Computed values

tetragonal FeSi2 in P4/mmm, Be_Fe, sublattice concentration 1/8 by MACE-MPA-0 (machine-learned potential) => energy of substitution 2.30 eV
Ruddlesden-Popper ZrBa2O4 in I4/mmm, Sc_Zr, sublattice concentration 1/5 by r2SCAN+D3(BJ) => total magnetization of the cell 0.989 μB, maximum local spin moment 0.188 μB
tetragonal Ag4YLa5 (1 1 0) surface in P4/mmm, film 7.9 angstroms in thickness by PBEsol => workfunction 2.96 eV
Au3Sn3Bi2Sb in P1 by r2SCAN => average volume per atom 26.5 Å³/atom
monoclinic AlIn2F6 (0 1 0) surface in C2/m, film 3.6 angstroms in thickness by HSE06 => calculated band gap 0.00 eV
orthorhombic Al2Pt2Co10WNb in Imm2 by PBEsol+DMFT => largest screened d-shell local moment in the paramagnetic phase 0.587 μB, largest instantaneous d-shell magnetic moment 1.735 μB, ratio of the quasiparticle effective mass to the band mass 1.723
monoclinic Bi2La4AsN2 in C2/m, Sb_Bi, sublattice concentration 1/6 by r2SCAN => electronic DOS in a window of about ±0.4 eV centered on the Fermi energy 0.318 states/eV per atom
orthorhombic Al2NiLu (0 0 1) surface in Cmcm, film 16.9 angstroms in thickness by PBEsol => calculated band gap 0.00 eV